Simulation summary

According to HSE06, wurtzite AlN with Zn on 16.7% of the cation sites and Hf on 16.7% of the cation sites (stress-free, one quasi-random Al32Zn8Hf8N48 cell) (remark: the same calculation in r2SCAN+rVV10 missed its lab check) has an electromechanical coupling factor kt² of 13.1 %.
According to LDA, wurtzite AlN with B on 12.5% of the cation sites and Gd on 12.5% of the cation sites (stress-free, one quasi-random Al36B6Gd6N48 cell) (remark: the same calculation in r2SCAN+rVV10 missed its lab check) has an electromechanical coupling factor kt² of 8.0 %.
According to PBEsol, ZnO (wurtzite), Mg content 16.7% of cation sites ((0001) film at 0% biaxial strain, one quasi-random Zn40Mg8O48 cell) (remark: not checked against measurements) has an electromechanical coupling factor kt² of 8.7 %.
According to r2SCAN, wurtzite-type Al0.67Sc0.33N with calcium substituted on 2.08% and hafnium on 2.08% of the cation sites (stress-free, one quasi-random Al30Sc16HfCaN48 cell) (remark: the same calculation in r2SCAN+rVV10 missed its lab check) has an electromechanical coupling factor kt² of 20.4 %.
At the LDA level, wurtzite-type AlN with magnesium substituted on 16.7% and titanium on 16.7% of the cation sites ((0001) film at -2% biaxial strain, one quasi-random Al32Mg8Ti8N48 cell) (remark: the same calculation in r2SCAN+rVV10 missed its lab check) shows an electromechanical coupling factor kt² of 6.7 %.
According to HSE06, wurtzite AlN with Y on 16.7% of the cation sites, with the dopants filling whole columns along c (stress-free, Al40Y8N48 cell) (remark: the same calculation in r2SCAN+rVV10 missed its lab check) has an electromechanical coupling factor kt² of 8.8 %.
According to r2SCAN, wurtzite Ga0.75Sc0.25N with charge-compensating vacancies on 4.17% of cation sites and 4.17% of N sites (stress-free, one quasi-random Ga34Sc12N46 cell) (remark: not checked against measurements) has an electromechanical coupling factor kt² of 2.0 %.
According to LDA, wurtzite AlN with Zr on 12.5% of the cation sites and compensating vacancies on 4.17% of the cation sites (stress-free, one quasi-random Al40Zr6N48 cell) (remark: the same calculation in r2SCAN+rVV10 missed its lab check) has an electromechanical coupling factor kt² of 16.7 %.